First-principles data

The etch step (*Ge)SiH2Cl + HCl(g) → *GeH + SiH2Cl2(g) (HCl breaking the last Si-Ge back bond) on H-covered Ge(111) with one adatom bound to each topmost Ge (1.25 nm² cell) was studied in HSE06-D3(BJ)//r²SCAN+rVV10 with a CCSD(T) cluster correction (remark: r2SCAN+rVV10 missed its lab check on barriers), where its E(TS) − E(adsorbed reactants) equals 1.74 eV, its barrier height relative to the separated reactants equals 1.53 eV and its reverse barrier height measured from the adsorbed product state equals 2.23 eV.
The etch step (*O)3Si(OH) + HF(g) + H2O(g) → (*O)2SiF(OH) + *OH + H2O(g) (HF breaking the Si-O back bond, with H2O as the proton's relay) on hydroxylated α-cristobalite SiO₂(101) surface with a single-silanol density of 4.9 OH/nm² (1.63 nm² cell) was studied in r²SCAN+rVV10 (remark: this method missed its lab check on barriers), where its forward activation barrier starting from the adsorbed reactant equals 1.20 eV.